Simulation summary

Task: estimate the HSE06 hybrid DFT result for N occupying the oxygen site in a-InGaZnO4 (at an O site originally bonded to Ga at 1.88 Å, Zn at 2.06 Å, Ga at 2.15 Å, In at 2.18 Å, Fermi level at the conduction band minimum, against ½N2 and ½O2) (remark: a learned potential made the glass; not checked against measurements, and a related check on crystals missed; one site in one model; may include the glass's own relaxation).
Answer: energy required to form the defect in charge state -1 3.57 eV

Q: What does ωB97M-V//ωB97X-D3(BJ) give for gaseous TeO2F (name: fluorodioxotellurium) (remark: not checked against measurements)?
A: The first vertical ionization energy is 11.12 eV, the adiabatic ionization energy (AIE) including structural rearrangement of the cation is 9.91 eV, the electron affinity (vertical) is 3.94 eV and the vertical detachment energy of the anion is 4.51 eV.

Q: What does HSE06-D3(BJ)//r²SCAN+rVV10 give for the reaction C2H5* → C2H5(g) (desorption of a radical) at a surface Ga atom on GaN(0001) with co-adsorbed H on surrounding sites (0.75 ML H coverage, H on an adjacent Ga, 1.05 nm² surface cell) (remark: not checked against measurements)?
A: The desorption energy is 3.40 eV.

Q: What does PBEsol ΔSCF on r²SCAN+rVV10 geometries give for an F atom (bonded to 3 Mo of the surface) of the adsorbed product of the step WF6 → WF5* + F* on Mo(110) with half a monolayer of O adsorbed at three-fold hollows in a (2×1) pattern (areal coverage of 0.89 per square nanometer) (remark: not checked against measurements; the product may have lower forms)?
A: The F 1s BE shift (after adding the work function of the surface without adsorbates, reference: F attached to W in WF6 vapor) is -3.72 eV.

Q: What does PBEsol + Boltzmann transport with a constant mean free path give for Ga [Cmcm] (geometry optimized at the r²SCAN level, axis convention a < c < b) (remark: the same calculation in r2SCAN missed its lab check; the lattice has imaginary phonons at 295 K in one or more functionals; the mean Hall coefficient's sign depends on the scattering that is assumed)?
A: The ordinary Hall coefficient R_0 at 295 K in a weak field parallel to a (negative for electron-like carriers) is -0.020 ×10⁻¹⁰ m³/C, the ordinary low-field Hall coefficient R_H for B ∥ b at 295 K (negative for electrons) is 0.026 ×10⁻¹⁰ m³/C, the weak-field ordinary Hall constant at 295 K for a c-axis field (positive if hole-like) is -0.348 ×10⁻¹⁰ m³/C and the ordinary Hall coefficient R_0 in the weak-field limit at 295 K, averaged over directions (negative for electron-like carriers) is -0.114 ×10⁻¹⁰ m³/C.

Task: estimate the r2SCAN meta-GGA result for Si-terminated C54 TiSi2(111) with a flat, clean surface (cut with its top layer 0.28 Å above the next (Si) layer, primitive surface cell, with a the shortest axis and c the longest) (remark: not checked against measurements).
Answer: proportion of electrons scattered into another band on reflection 0.44

Q: What does LAK ΔSCF on r²SCAN geometries give for a Ga atom (neighbours O at 1.79, 1.89, 1.95, 2.04 and 2.18 Å; nearest metal Ga at 2.96 Å; 2.4 Å from the defect) at interstitial H (charge +1; as a hydroxyl; nearest metals Ga at 2.4 Å, Ga at 2.5 Å, Ga at 2.6 Å, Ga at 2.6 Å and In at 2.7 Å) in amorphous In-Ga-Zn oxide (In:Ga:Zn = 1:4:1) (remark: not checked against measurements; a learned potential made the glass; without the cell's charged background, about 0.2 eV higher per unit of positive charge)?
A: The E_B(Ga 2p) − ⟨E_B(Ga 2p, defect-free film)⟩ is 0.41 eV.

Task: estimate the r²SCAN+rVV10 result for a shorted SrIrO3(001)/PbZr0.5Ti0.5O3(001)/SrIrO3(001) MFM stack (tetragonal P4mm ferroelectric, SrO electrode termination) (17 cation planes thick, ending in (Zr,Ti)O2, ordered alloy, cubic perovskite SrIrO3 strained to fit the film, abrupt single-domain model) (remark: the same calculation in HSE06 missed its lab check; sensitive to spin; a band edge is near the Fermi level in r2SCAN+rVV10, so carriers may spill into the film).
Answer: electron SBH at the interface on the tail side of the polarization vector 2.36 eV, n-type Schottky barrier with polarisation pointing towards the interface 0.19 eV, E_F − E_V at the interface that the polarisation points away from 0.48 eV and p-type Schottky barrier with polarisation pointing towards the interface 2.65 eV

Q: What does B2GP-PLYP-D3(BJ)//ωB97X-D3(BJ) give for F⁺ fragment ion production via e⁻ + ReF6 → ReF5 + F⁺ + 2e⁻ in the gas phase (remark: not checked against measurements)?
A: The 0 K thermochemical threshold energy is 21.34 eV.

Task: estimate the PBEsol + defect scattering theory result for Cl_i in Pd2Al3 [P-3m1] (remark: not checked against measurements; a host atom left its site as it relaxed).
Answer: average residual resistivity per at.% over crystal directions, dilute limit 31.9 μΩ cm per at.%

Q: What does ωB97M-V//ωB97X-D3(BJ) give for the gas-phase reaction SnH3(OH)⁻ → SnH3⁻ + OH (remark: not checked against measurements; the ion is at best metastable)?
A: The dissociation energy at 0 K is 1.88 eV.

Task: estimate the dielectric-dependent range-separated hybrid r²SCAN result for In on S's site in free-standing monolayer 2H-MoS2.
Answer: favoured charge state q for E_F in the middle of the gap 0.00 e, upper limit of the stable charge-state range 1 e and lowest accessible stable charge state q -1 e

Q: What does ωB97M-V//ωB97X-D3(BJ) give for the gas-phase dissociative electron attachment e⁻ + Te(NH2)(NEtMe) → Te(NH2)⁻ + NEtMe (remark: not checked against measurements)?
A: The 0 K thermochemical threshold energy is 0.25 eV.

Task: estimate the r2SCAN meta-GGA result for Se on Ge's site in diamond-cubic Ge [Fd-3m].
Answer: Bader charge on Se for defect charge state q = +2 -0.56 e, Bader charge on Se for defect charge state q = +1 -0.53 e and Bader charge on Se for defect charge state q = 0 -0.49 e

Task: estimate the HSE06 hybrid DFT result for the Σ5 (110)/(7-10)[001] asymmetric tilt grain boundary in diamond-cubic Si (remark: from thin grains and few k-points, so it can be tenths of an eV off).
Answer: calculated energy gap 1.31 eV, highest filled level measured from the bulk valence band maximum -0.07 eV and lowest empty level relative to the bottom of the bulk conduction band 0.12 eV

Task: estimate the rev-vdW-DF2//r²SCAN+rVV10 result for the reaction SiMe2(NMe2)2 → SiMe2(NMe2)* + NMe2* (SiMe2(NMe2)2 = bis(dimethylamino)dimethylsilane) on amorphous HfO2 with 6.7 OH per nm² (1.19 nm² cell) (remark: r2SCAN+rVV10 missed its lab check on barriers; one patch of a glass that a learned potential made).
Answer: barrier height measured from the adsorbed state 1.32 eV and E_TS relative to the separated reactants 0.37 eV